Calculated properties

| Crystal | Case | Theory | Remark | Activation barrier (from the adsorbed state) [eV] | Transition-state energy (relative to the separated reactants) [eV] | Reverse barrier [eV] |
|---|---|---|---|---|---|---|
| α-quartz SiO2(10-10) with a vicinal silanol density of 7.6 nm⁻² | etch step (*O)2SiF2 + HCl(g) → (*O)SiClF2 + *OH (HCl breaking the Si-O back bond; once the site has reacted with 1 HF), 1.31 nm² cell | HSE06-D3(BJ)//r2SCAN+rVV10 with a CCSD(T) cluster correction | r2SCAN+rVV10 missed its lab check on barriers | 1.73 | 1.36 | 0.91 |